Simulation summary

beta-Si$_3$N$_4$, Ti$_{\mathrm{Si}}$–Va$_{\mathrm{N}}$ complex, N site surrounded by 3 Si atoms averaging 1.73 Å away, m$_{tot}$(q = -1) = 0 μB, m$_{tot}$(q = -2) = 1 μB, q = -2 not in its ground-state configuration; r2SCAN (remark: such energies were too low in their lab check); vertical emission energy if radiative (electron capture at charge -1) 0.72 eV; vertical photoionization energy (electron release from charge -2) 1.97 eV; vertical emission energy if radiative (hole capture at charge -2) 3.02 eV; vertical photoionization energy (hole release from charge -1) 4.27 eV
monoclinic InGaZnO$_4$ [P2/m, No. 10], Ga$_{\mathrm{Zn}}$–Va$_{\mathrm{In}}$ complex, cation-ordered structure, In site coordinated by 6 O, average distance 2.19 Å, total magnetic moment 1 μB for q = +1 and 2 μB for q = 0, metastable configuration for q = +1; DD-r2SCAN (remark: may be a broken-symmetry spin state; one charge is never the lowest (negative U); the same atoms are lower as another defect; such values missed their lab check); vertical emission energy if radiative (electron capture at charge +1) 1.44 eV; vertical photoionization energy (hole release from charge +1) 2.65 eV